Computed values

Within r2SCAN+rVV10, a surface Ta atom (bonded to 5 O, and to O of the adsorbate; 1.9 Å below the adsorbate-free surface's top heavy atom) beside intact adsorbed EtOH on amorphous Ta2O5 with a surface OH density of 4.7 nm⁻² (coverage 0.79 × 10¹⁴ cm⁻²) (remark: one small patch, and a learned potential made the glass; the surface is metastable, as it has a lower form) is found to have a distance from Ta to its nearest bonded O neighbour of 1.91 angstrom, a distance from Ta to its farthest bonded O neighbor of 2.06 angstrom and a Ta–O bond length to the adsorbate of 2.25 angstrom.